1. SrLa5In4 (space group P4/mmm), (110) surface plane, 8.3 Å film: r2SCAN+D3(BJ)-ATM+SOC density of states within about 0.2 eV of the Fermi level 1.221 states/eV per atom
2. Hg6Zn3Cd3Se4Te8 (space group C2): DFT-PBEsol formation energy -0.31 eV per atom
3. Y2ZrInO (space group P4/mmm), neutral Zr vacancy (V_Zr), 30-atom cell: DFT-r2SCAN density of states within about 0.4 eV of the Fermi level 0.634 states/eV per atom
4. Co2NiPt3Si6 (space group Pm): DFT-r2SCAN density 10.01 g/cm³, mean distance to the nearest neighbour 2.337 Å, lattice constant a 5.801 Å, lattice constant b 3.311 Å, lattice constant c 8.045 Å, β of the conventional cell 93.19 °
5. NiCo2Te4 (space group I41/amd), neutral Ni self-interstitial (Ni_i), 28-atom cell: DFT-r2SCAN density of states within about 0.4 eV of the Fermi level 0.398 states/eV per atom
6. VWMo2Si8 (space group Cmm2), (010) surface, 11.7 Å film: DFT-r2SCAN mean distance to the nearest neighbour 2.523 Å, distance between the film's outermost nuclei 10.24 Å, shortest distance between two atoms 2.451 Å
7. WCoRh (space group Imm2): DFT-HSE06 density of states within about 0.4 eV of the Fermi level 0.481 states/eV per atom, spin polarisation near the Fermi level -24.05 %, largest spin moment on one atom 1.956 μB
8. Hf2Ge (space group I4/mcm), Au substituting for Hf (Au_Hf), 1 in 16: DFT-HSE06 density of states within about 0.4 eV of the Fermi level 0.413 states/eV per atom
9. ScHfIr2 (space group P4/mmm): DFT-r2SCAN density of states within about 0.2 eV of the Fermi level 0.432 states/eV per atom, mean Fermi velocity 5.504 10⁵ m/s
10. Ru3Ir2Ni (space group P3m1), (11-20) surface plane, 4.0 Å film: r2SCAN+rVV10 (remark: doubtful: it includes the strain energy of another functional's geometry) surface energy 3.53 J/m²
11. Ti5VAlC3 (space group R3m): DFT-r2SCAN density of states within about 0.4 eV of the Fermi level 0.510 states/eV per atom, spin polarisation near the Fermi level 20.31 %
12. Sr2LaAg6, (10-10) film, about 14 Å thick ({11-20} on the underlying hexagonal axes), with Cu for the outermost Ag: DFT-PBEsol mean distance to the nearest neighbour 2.755 Å, height between the outermost atoms 11.36 Å, distance from a replaced site to the nearest atom of the rest of the film 2.539 Å
13. Hf4AuZnN2 (space group P-6m2), (11-20) surface plane, 6.4 Å film: PET-MAD-S 1.6 (machine-learned potential) surface energy 1.93 J/m²
14. 4H-NbSe2 (space group P-6m2): GFN1-xTB (tight binding) density of states within about 0.4 eV of the Fermi level 1.056 states/eV per atom
15. PbSn2ZnSe4 (space group P1): DFT-PBEsol lattice constant a 4.146 Å, lattice constant b 6.783 Å, lattice constant c 8.081 Å, density 6.414 g/cm³, mean distance to the nearest neighbour 2.613 Å, mean distance from Se to its nearest neighbour 2.529 Å
16. ZrF4 (space group P21/c): vdW-DF3-opt1 calculated smallest direct gap 5.651 eV
17. HfZrV2C3N (space group P2/m): DFT-r2SCAN (remark: doubtful: the cells may differ in a second way, such as a distortion that only some of them made, so their differences needn't come from the stated change) density of states within about 0.4 eV of the Fermi level 0.392 states/eV per atom, energy of mixing from Hf2V2C3N and Zr2V2C3N in the R-3m structure 1.194 meV/atom
18. WPt5Zn4 (space group P4/mmm), (110) surface plane, 5.9 Å film: DFT-r2SCAN mean distance to the nearest neighbour 2.656 Å, distance between the film's outermost nuclei 4.149 Å, shortest distance between two atoms 2.606 Å
19. Ru2IrRhCo5Pt (space group Cm): DFT-r2SCAN (remark: doubtful: it includes the strain energy of another functional's geometry) formation energy 0.11 eV per atom
20. Ti6TaSiC4 (space group P-6m2), neutral Ta vacancy (V_Ta), 48-atom cell, from the pure elements: r2SCAN+SOC (remark: doubtful: it includes the strain energy of another functional's geometry) formation energy 2.50 eV
21. AlNbO4 (space group C2/c), neutral H interstitial (H_i), 24-atom cell: DFT-r2SCAN (remark: doubtful: the result may have an error that comes from the set-up or the analysis) largest spin moment on one atom 0.507 μB
22. HfMoSi (space group P-62m), (10-10) surface plane, 12.1 Å film: DFT-PBEsol density of states within about 0.2 eV of the Fermi level 0.812 states/eV per atom
23. VMoC (space group P3m1), (11-20) surface plane, 4.4 Å film: HSEsol work function 3.94 eV
24. Rb2TeBr4I2 (space group I4/m), neutral I vacancy, 36-atom cell: GAM calculated gap between filled and empty levels 0.473 eV